r2SCAN gives Mg$_{4}$ZnS$_{5}$ (No. 160) a V/N of 22.0 A^3/atom.

r2SCAN predicts that Mg3In2Se6 (P-3m1) has a crystallographic density D$_{x}$ of 4.66 g/cm^3, a formation energy with respect to competing phases of 18 meV/atom and a cohesive energy (E$_{coh}$) of 3.39 eV/atom.

phonons alone in PBEsol, at 300 K gives La$_{7}$Ni$_{3}$ (No. 186) an electron λ$_{mfp}$(300 K) of 1.0 nm.

Boltzmann equation in r2SCAN predicts that Dy$_{3}$CrO$_{6}$ (No. 148) has an off-diagonal share of the lattice thermal conductivity at 300 K from r2SCAN Boltzmann transport of 2.43 % and a mean phonon Γ/ω at 300 K (r2SCAN BTE) of 1.26 %.

r2SCAN gives CuCd2GaTe4 (I-42m) a V/N of 31.1 A^3/atom.

r2SCAN+rVV10 gives La(CN$_{2}$)F (No. 63) a V/N of 13.1 A^3/atom.

Boltzmann equation in PET-MAD, on a structure that the potential relaxed and DFT didn't predicts that CuInSeS (No. 24) (temperature: 300) has an off-diagonal share of the lattice thermal conductivity at 300 K in an MLIP-based BTE calculation of 2.02 %, a Γ$_{4ph}$/Γ$_{total}$ of heat-carrying modes (300 K, BTE, ML potential) of 16.8 %, a cutoff MFP giving half of the total lattice thermal conductivity at 300 K by the BTE with a machine-learned force field of 159.8 nm, a κ$_{L}$ along a at 300 K (MLIP, BTE) of 5.24 W/(m K), a lattice thermal conductivity along the b axis at 300 K from the Boltzmann transport equation with a machine-learning potential of 5.24 W/(m K) and a MLIP-based BTE lattice thermal conductivity along c at 300 K of 5.13 W/(m K).

r2SCAN+rVV10 gives ScTiB4 (P6/mmm) a crystallographic density D$_{x}$ of 4.09 g/cm^3, a formation energy with respect to competing phases of 2 meV/atom, a cohesive energy (E$_{coh}$) of 6.75 eV/atom and a density of states at the Fermi energy of 0.24 per eV per atom.

r2SCAN+rVV10 predicts that In$_{2}$MoO$_{6}$ (No. 136) has a V/N of 12.2 A^3/atom.

r2SCAN+rVV10 predicts that the (113) surface of MgZnS2 (P-4m2) has a surface formation energy of 0.90 J m-2.

r2SCAN+DMFT at 600 K with a fixed double counting, paramagnetic, with an assumed rate for phonons gives Fe$_{6}$Ga$_{2}$B (No. 225) (double counting: fixed, bands: r2scan, kelvin: 600) a DMFT-calculated specific electrical resistance at 600 K of 109 uOhm cm and a thermoelectric power calculated within DMFT at 600 K of -1.3 μV/K.

HSE06 predicts that DyPaO$_{4}$ (No. 123) (remark: 4f levels left out) has a calculated band gap of 4.04 eV.